Calculated properties

The reaction PH3(g) + H* → PH2* + H2(g) (exchange with a surface group; the two bonds swap partners) at a surface Si atom on H-terminated Si(001)-(2×1) under −3.0% biaxial strain (in-plane supercell area 2.22 nm²) was studied in RPBE//r²SCAN+rVV10 (remark: not checked against measurements), where its E_ads of the unreacted molecule (negative = bound) equals 0.23 eV, its net reaction energy including product desorption, from separated reactants to separated products equals -0.05 eV, its ΔE_rxn from the separated reactants to the adsorbed products, prior to desorption equals 0.04 eV and its desorption energy E_des (gaseous product) equals -0.08 eV.